{"formula": "Mg2IrH7", "sg": "Fm-3m", "xc": "r²SCAN", "calculated minimum direct band gap [eV]": 2.68}
{"formula": "MgCdO2", "sg": "Pna21", "xc": "HSE06", "calculated minimum direct band gap [eV]": 2.90}
{"formula": "Hg2MoO2F4", "sg": "P1", "xc": "HSE06", "calculated minimum direct band gap [eV]": 3.30}
{"formula": "Mg2ZnAs2", "sg": "P3m1", "xc": "r²SCAN", "calculated minimum direct band gap [eV]": 1.21}